crystal & space group & case & theory & remark & γ_surf [J/m²] \\
\hline
Ta₄Rh₅ & I4/mmm, tetragonal & (100) slab, 16.8 Å thick layer & PET-OMat-S (machine-learned potential) & - & 2.5 \\
Y₄PdNi & C2/c, monoclinic & (001) slab, 10.2 Å thick layer & DFT-r2SCAN & - & 1.0 \\
Au3In2Sn & P21/m & (010) surface, 3.8 Å film & DFT-HSE06 & doubtful: it includes the strain energy of another functional's geometry & 0.5 \\
Ta₅W₄Pt & P4/mmm, tetragonal & (110) slab, 6.9 Å thick layer & SG4 & doubtful: it includes the strain energy of another functional's geometry & 3.1 \\
PtCuAl & F-43m, cubic & (110) slab, 4.1 Å thick layer & PET-OMat-S (machine-learned potential) & - & 1.2 \\
Y₃Fe₂B₂N₃ & I4/mmm, tetragonal & (100) slab, 6.8 Å thick layer & PET-OMat-S (machine-learned potential) & - & 1.9 \\
Zr₃RuFe₂ & P4/mmm, tetragonal & (101) slab, 6.0 Å thick layer & DFT-r2SCAN & doubtful & 2.2 \\
TaPt & P4/mmm, tetragonal & (110) slab, 17.8 Å thick layer & DFT-PBEsol & - & 2.9 \\
barium disilicide (BaSi₂) & P4₃32, cubic & (001) slab, 8.3 Å thick layer & DFT-HSE06 & doubtful: it includes the strain energy of another functional's geometry & 0.8 \\
FePt₂Ni₂ & R3m, rhombohedral & (11-20) slab, 5.3 Å thick layer & PET-OMat-S (machine-learned potential) & - & 2.2 \\
TaCo₃ & I4/mmm, tetragonal & (100) slab, 7.2 Å thick layer & DFT-r2SCAN & - & 2.7 \\
tetraberyllium boride (Be₄B) & P4/nmm, tetragonal & (100) slab, 6.7 Å thick layer & DFT-r2SCAN & - & 2.1 \\
CaAl₂Te₄ & P4/nbm, tetragonal & (100) slab, 8.0 Å thick layer & PET-OMat-S (machine-learned potential) & - & 0.1 \\
SrSn₂As₂ & R-3m, rhombohedral & (11-20) slab, 8.4 Å thick layer & DFT-PBEsol & - & 0.6 \\
K3LaBr6 & R-3 & (11-20) surface, 8.2 Å film & DFT-r2SCAN & - & 0.2 \\
germanium monosulfide (GeS) & R3m, rhombohedral & (11-20) slab, 7.5 Å thick layer & DFT-PBEsol & - & 0.3 \\
Ta₃Zn₂N & P4₁32, cubic & (001) slab, 5.2 Å thick layer & DFT-r2SCAN & - & 2.8 \\
NaTlO2 & I41/amd & (101) surface, 4.3 Å film & WC & doubtful: it includes the strain energy of another functional's geometry & 0.6 \\
germanium dioxide (GeO₂) & C2/m, monoclinic & (100) slab, 13.7 Å thick layer & DFT (LDA) & doubtful: it includes the strain energy of another functional's geometry & 1.1 \\
MoCo5 & P-62m & (10-10) surface, 15.1 Å film & DFT-PBEsol & - & 3.3 \\
Ti2Ga & Cmcm & (001) surface, 4.5 Å film & DFT-PBEsol & - & 2.0 \\
MgZr3Rh4 & R-3m & (11-20) surface, 9.1 Å film & DFT-HSE06 & doubtful: it includes the strain energy of another functional's geometry & 1.5 \\
Cd2HgO3 & Imm2 & (010) surface, 21.7 Å film & DFT-HSE06 & doubtful: it includes the strain energy of another functional's geometry & 0.8 \\
BaMg₂Ga₆ & Immm, orthorhombic & (100) slab, 4.3 Å thick layer & r2SCAN+SOC & doubtful: it includes the strain energy of another functional's geometry & 0.7 \\